With ωB97M-V//ωB97X-D3(BJ), we obtain for gaseous Ge(SiMe3)Cl3 (name: trichloro(trimethylsilyl)germane) (remark: not checked against measurements) an adiabatic IP of 9.11 eV, an adiabatic electron affinity E_ea of 1.20 eV and a vertical electron detachment energy of the anion of 3.07 eV.
With r2SCAN-D4//ωB97X-D3(BJ), we obtain for gaseous Hhfac (name: hexafluoroacetylacetone (enol)) an adiabatic IP of 10.09 eV.
With ωB97M-V//ωB97X-D3(BJ), we obtain for gaseous NH2Br (name: bromoamine) (remark: not checked against measurements) an adiabatic IP of 9.32 eV, an adiabatic EA (anion relaxes to weakly associated fragments) of 1.53 eV and an anion VDE (anion is a weakly bound complex of fragments) of 3.67 eV.
Calculations on gaseous Zn(NEt2) (name: (diethylamido)zinc) with PBE0-D3(BJ)//ωB97X-D3(BJ) (remark: not checked against measurements; the ion is at best metastable) yield an adiabatic IP of 6.96 eV.
Calculations on gaseous SiH3NHSiH2 with ωB97M-V//ωB97X-D3(BJ) (remark: not checked against measurements) yield an adiabatic IP of 6.51 eV.
With ωB97M-V//ωB97X-D3(BJ), we obtain for gaseous FeO2 (name: iron dioxide) (remark: not checked against measurements; unsure, as CCSD(T) disagrees; a ground state's spin is unsure; spin-contaminated; lacks the spin-orbit correction) an adiabatic IE with rearrangement upon ionization of 9.14 eV.
With B2GP-PLYP-D3(BJ)//ωB97X-D3(BJ), we obtain for gaseous AlH2(NHtBu) (name: (tert-butylamido)dihydridoaluminium) (remark: not checked against measurements) an adiabatic IP of 8.35 eV.
With ωB97M-V//ωB97X-D3(BJ), we obtain for gaseous NiCl(SMe2) (name: chloro(dimethyl sulfide)nickel) (remark: not checked against measurements) an adiabatic IP of 7.82 eV.
Calculations on gaseous BHCl (name: chlorohydridoboron) with r2SCAN-D4//ωB97X-D3(BJ) yield an adiabatic IP of 7.76 eV.
With r2SCAN-D4//ωB97X-D3(BJ), we obtain for gaseous CCl2Br (name: bromodichloromethyl radical) an adiabatic IP of 7.95 eV.
Calculations on gaseous BI (name: boron monoiodide) with r2SCAN-D4//ωB97X-D3(BJ) yield an adiabatic IP of 8.90 eV.
With B2GP-PLYP-D3(BJ)//ωB97X-D3(BJ), we obtain for gaseous RuO2(OH)2 (name: dihydroxodioxoruthenium) (remark: not checked against measurements; spin-contaminated) an adiabatic IP of 10.80 eV.
With r2SCAN-D4//ωB97X-D3(BJ), we obtain for gaseous VOCl (name: chlorooxovanadium) (remark: not checked against measurements; an electronic state is unsure) an adiabatic IP of 8.43 eV.
With CCSD(T)//ωB97X-D3(BJ), we obtain for gaseous ZnCl(OiPr) (name: chloro(isopropoxo)zinc) (remark: not checked against measurements; the ion is at best metastable) an adiabatic IP of 9.55 eV.
With PBE0-D3(BJ)//ωB97X-D3(BJ), we obtain for gaseous SeMe(CF3) (name: methyl(trifluoromethyl)selenium) (remark: not checked against measurements) an adiabatic IP of 9.11 eV, an adiabatic EA (anion relaxes to weakly associated fragments) of 0.17 eV and an anion VDE (anion is a weakly bound complex of fragments) of 3.14 eV.
With r2SCAN-D4//ωB97X-D3(BJ), we obtain for gaseous GaClI2 (name: chlorodiiodogallium) (remark: not checked against measurements) an adiabatic IP of 9.45 eV and an adiabatic electron affinity E_ea of 2.18 eV.
Calculations on gaseous SF5 (name: sulfur pentafluoride) with CCSD(T)//ωB97X-D3(BJ) yield an adiabatic IP of 9.55 eV and an adiabatic electron affinity E_ea of 4.01 eV.
With ωB97M-V//ωB97X-D3(BJ), we obtain for gaseous ReS2 (name: rhenium disulfide) (remark: not checked against measurements; a ground state's spin is unsure) an adiabatic IP of 8.48 eV.
With ωB97M-V//ωB97X-D3(BJ), we obtain for gaseous CoH2 (name: cobalt dihydride) (remark: not checked against measurements) an adiabatic IE with rearrangement upon ionization of 7.32 eV, an EA (vertical) of 1.44 eV, an adiabatic electron affinity E_ea of 1.46 eV and a vertical electron detachment energy of the anion of 1.45 eV.
With B2GP-PLYP-D3(BJ)//ωB97X-D3(BJ), we obtain for gaseous PtH (name: platinum monohydride) (remark: not checked against measurements; includes a large, rough spin-orbit shift; the ion may have a lower form) an adiabatic IP of 9.46 eV.
With B2GP-PLYP-D3(BJ)//ωB97X-D3(BJ), we obtain for gaseous SeH(tBu) (name: (tert-butyl)hydridoselenium) (remark: not checked against measurements) an adiabatic IP of 8.47 eV.
Calculations on gaseous CFClI (name: chlorofluoroiodomethyl radical) with ωB97M-V//ωB97X-D3(BJ) yield an adiabatic IP of 7.84 eV.
With r2SCAN-D4//ωB97X-D3(BJ), we obtain for gaseous Mo(C4H6)(CO) (name: (butadiene)(carbonyl)molybdenum) (remark: not checked against measurements; a ground state's spin is unsure) an adiabatic IP of 6.65 eV, an adiabatic electron affinity E_ea of 0.93 eV and a vertical electron detachment energy of the anion of 0.91 eV.
Calculations on gaseous Te(SH) (name: (sulfanyl)tellurium) with B2GP-PLYP-D3(BJ)//ωB97X-D3(BJ) (remark: not checked against measurements; a ground state's spin is unsure) yield an adiabatic IP of 8.47 eV.
Calculations on gaseous GeI4 (name: germanium tetraiodide) with CCSD(T)//ωB97X-D3(BJ) (remark: not checked against measurements) yield an adiabatic IE with rearrangement upon ionization of 9.14 eV and an adiabatic electron affinity E_ea of 2.61 eV.
Calculations on gaseous GeF3(NH3) (name: amminetrifluorogermanium) with ωB97M-V//ωB97X-D3(BJ) (remark: not checked against measurements) yield an adiabatic IP of 6.99 eV.
Calculations on gaseous BEt (name: ethylboron) with B2GP-PLYP-D3(BJ)//ωB97X-D3(BJ) (remark: not checked against measurements) yield an adiabatic IE with rearrangement upon ionization of 8.39 eV.
With ωB97M-V//ωB97X-D3(BJ), we obtain for gaseous tBuBr (name: tert-butyl bromide) (remark: not checked against measurements) an adiabatic ionization potential (cation consists of loosely bound fragments) of 9.36 eV, an adiabatic EA (anion relaxes to weakly associated fragments) of 0.62 eV and an anion VDE (anion is a weakly bound complex of fragments) of 3.14 eV.
With ωB97M-V//ωB97X-D3(BJ), we obtain for gaseous InMe2(OMe2) (name: (dimethyl ether)dimethylindium) (remark: not checked against measurements) an adiabatic IP of 5.01 eV.
Calculations on gaseous AsClBr2 (name: dibromochloroarsine) with PBE0-D3(BJ)//ωB97X-D3(BJ) (remark: not checked against measurements) yield an adiabatic IP of 9.81 eV, an EA (vertical) of 0.60 eV, an adiabatic electron affinity E_ea of 2.01 eV and a vertical electron detachment energy of the anion of 3.83 eV.
Calculations on gaseous BCl2(PMe3) (name: dichloro(trimethylphosphine)boron) with ωB97M-V//ωB97X-D3(BJ) (remark: not checked against measurements) yield an adiabatic IP of 5.29 eV.
Calculations on gaseous MoCl3Br2 (name: dibromotrichloromolybdenum) with r2SCAN-D4//ωB97X-D3(BJ) (remark: not checked against measurements; a ground state's spin is unsure) yield an adiabatic IP of 8.70 eV.